Computed values

- amorphous Ga-Zn-O with Ga:Zn = 2:1, O atom (bonded to 1 Ga and 2 Zn; 2.65 Å from the defect) at interstitial H (charge -1; as H on metal; nearest metals Ga at 1.6 Å, Ga at 2.1 Å, Ga at 2.9 Å, Zn at 3.1 Å and Zn at 3.2 Å): r2SCAN (remark: such values missed their lab check; a learned potential made the glass; usually not the lowest form at this charge; includes a lasting rearrangement of the glass; the sign means little, as η is near 1) quadrupole coupling C_Q of ¹⁷O 4.49 MHz, field-gradient asymmetry η 1